DFT results

compound, method, C-H bond length in the transition state (breaking bond) [Å], "imaginary frequency of the transition state (magnitude, rigid slab) [cm-1]", net atomic Bader charges summed over the adsorbate in the transition state [e], zero-point vibrational energy correction to the forward reaction barrier [eV]
bond scission of adsorbed CH3NHC that gives CH2NHC* and H* on ruthenium (10-11), rev-vdW-DF2, 1.57, 909, -0.53, -0.19
H-elimination step cyclo[C(CH2CH3)CH2CH2CH2CHCH]* → cyclo[C(CH2CH3)CH2CH2CHCHCH]* + H* on an Mo(321) slab, rev-vdW-DF2, 1.52, 897, -1.01, -0.18